Formula  Symmetry  System  Theory  Remark  Result
CuAu-ordered In₀.₅Al₀.₅As  -  mobile holes (h⁺)  r2SCAN+SOC  -  Seebeck coefficient at 600 K and a carrier concentration of 1e+18 cm⁻³ 553 uV/K; Seebeck coefficient at 600 K and a carrier concentration of 1e+19 cm⁻³ 361 uV/K; Seebeck coefficient at 600 K and a carrier concentration of 1e+20 cm⁻³ 197 uV/K; Seebeck coefficient at 600 K and a carrier concentration of 1e+21 cm⁻³ 83 uV/K
NbLi₂O₃  C2/m  -  HSE06+SOC  -  intrinsic S at T = 900 K (DOS scattering model) -54 uV/K
Zr₃Lu₄O₁₂  P1̄  -  r2SCAN  -  electron Fröhlich parameter α_e 3.68; electron polaron binding energy 274 meV; polaron effective mass m*_p (electron) 5.0 m₀; averaged LO-phonon energy E_LO 71 meV
La2MgSnO6  P21/c  holes  r2SCAN+SOC  -  Seebeck coefficient at 900 K and a carrier concentration of 1e+18 cm⁻³ 820 uV/K; Seebeck coefficient at 900 K and a carrier concentration of 1e+19 cm⁻³ 622 uV/K; Seebeck coefficient at 900 K and a carrier concentration of 1e+20 cm⁻³ 425 uV/K; Seebeck coefficient at 900 K and a carrier concentration of 1e+21 cm⁻³ 238 uV/K
B19 IrW  Pmma  -  PBEsol+SOC  -  root mean square electron velocity on the Fermi surface 0.58 ×10⁶ m/s; Allen–Dynes logarithmically averaged phonon energy 18 meV; coupling-weighted RMS phonon energy 19 meV; λ⟨ω²⟩ 140 meV²; energy below which phonons contribute 50% of the EPC constant λ 18 meV; highest phonon energy ħω_max 27 meV
Fe₂LuO₄  Pm  -  r2SCAN+U and HSE06  signs depend on the cell's orientation  e11 -3.37 C/m2; e12 1.23 C/m2; e13 -1.41 C/m2; e15 -0.21 C/m2; e24 0.03 C/m2; e26 0.62 C/m2
Mg₂CaN₂  P3̄m1  mobile holes (h⁺)  r2SCAN+SOC  -  peak relaxation-time-normalized power factor at 300 K 21 ×10¹⁰ W/(m K² s); peak relaxation-time-normalized power factor at 600 K 55 ×10¹⁰ W/(m K² s); peak relaxation-time-normalized power factor at 900 K 85 ×10¹⁰ W/(m K² s)
Ba₃P₃N₇  P2/c  600 K  r2SCAN  -  median free path ℓ of the phonons that carry heat 44 nm; median group speed of heat-conducting phonon modes 2.9 km/s; median lifetime of heat-carrying phonons 13 ps
Pd₃Cs₂S₄  Fmmm  -  r2SCAN+rVV10  -  frequency of the highest phonon mode 359 1/cm; arithmetic mean of the phonon frequencies 176 1/cm; Debye temperature from the mean phonon frequency 339 K; width of the largest phonon bandgap 47 1/cm; E_ZPE 32.8 meV/atom; isochoric specific heat capacity (298 K) 0.291 J/(g K)
PbB₂O₃F₂  P31m  mobile holes (h⁺)  r2SCAN+SOC  -  Seebeck coefficient at 600 K and a carrier concentration of 1e+18 cm⁻³ 818 uV/K; Seebeck coefficient at 600 K and a carrier concentration of 1e+19 cm⁻³ 620 uV/K; Seebeck coefficient at 600 K and a carrier concentration of 1e+20 cm⁻³ 422 uV/K; Seebeck coefficient at 600 K and a carrier concentration of 1e+21 cm⁻³ 226 uV/K
Al₂MgSi₂  P3̄m1  -  r2SCAN+SOC  The undoped crystal's own electrons and holes change the coefficient by 10 μV/K or more up to 10²¹ per cm³ at 300 K, up to 10²¹ at 600 K and up to 10²¹ at 900 K, and the second set's often at heavier doping and lower temperature too. Those values, of which some even have their sign reversed, hang on the overlap, and on giving electrons and holes the same relaxation time. r2SCAN can close a real gap. HSE06 gives these bands no gap  thermopower S (undoped, T = 300 K) -16 uV/K; thermopower S (undoped, T = 600 K) -29 uV/K; thermopower S (undoped, T = 900 K) -39 uV/K
Zr₄GaN₃  P6₃/mmc  -  r2SCAN  -  percent change in lattice parameter a per 1% change in volume 0.31; percentage change in lattice constant c for a volume change of 1% 0.38